When the (100) surface of monoclinic IrBiSe in P21/c (12.7 Å film) is calculated with DFT-r2SCAN, the average nearest-neighbor distance is 2.504 Å, the height difference between the highest and lowest nuclei in the film is 10.77 Å and the separation of the closest pair of atoms is 2.323 Å.
When neutral interstitial tellurium in trigonal Hf2TaSe3Te3 in P3m1 (36-atom cell) is calculated with r2SCAN+D3(BJ)-ATM (remark: doubtful: a reported test of magnetic order or of stability may not show what is said of it), the mean density of states in a window of roughly ±0.4 eV centred on EF is 0.272 states/eV per atom.